Computed values

With HSE06+D3(BJ), we obtain for AgNCS (P21/m) a highest Γ-point phonon frequency of the simulation cell of 2192 1/cm. With DFT-PBEsol, we obtain for CdMgLi2As2 (P-4m2) a highest Γ-point phonon frequency of the simulation cell of 366.7 1/cm. Calculations on Zn2STe (I-42d) with DFT-PBEsol yield a highest Γ-point phonon frequency of the simulation cell of 301.9 1/cm. With DFT-r2SCAN, we obtain for InAg2Cl3 (Immm) a highest Γ-point phonon frequency of the simulation cell of 226.1 1/cm. Calculations on Ti3O (R-3c) with SevenNet-l3i5 (machine-learned potential) yield a highest Γ-point phonon frequency of the simulation cell of 314.5 1/cm. With PET-OMat-S (machine-learned potential), we obtain for Fe2LaGe (R-3m) a highest Γ-point phonon frequency of the simulation cell of 292.9 1/cm. Calculations on Sn2SeS3 (R-3m) with r²SCAN+rVV10 yield a highest Γ-point phonon frequency of the simulation cell of 331.7 1/cm and a ΔE_mix vs. R-3m SnSe2 and R-3m SnS2 of 4.854 meV/atom. With DFT-PBEsol, we obtain for ZrO2 (Pca21) a highest Γ-point phonon frequency of the simulation cell of 711.3 1/cm. With DFT-r2SCAN, we obtain for Sb2GeO5 (Cmc21) a highest Γ-point phonon frequency of the simulation cell of 909.7 1/cm. With PET-OMat-S (machine-learned potential), we obtain for manganese(II) oxide (F-43m) a highest Γ-point phonon frequency of the simulation cell of 456.9 1/cm. With DFT-HSE06, we obtain for BaCu2SnS3Se (P1) a highest Γ-point phonon frequency of the simulation cell of 370.4 1/cm. With DFT-HSE06, we obtain for YBiO2Se (Cmcm) a highest Γ-point phonon frequency of the simulation cell of 564.8 1/cm and a ΔE_mix vs. I4/mmm Bi2O2Se and I4/mmm Y2O2Se of 7.301 meV/atom.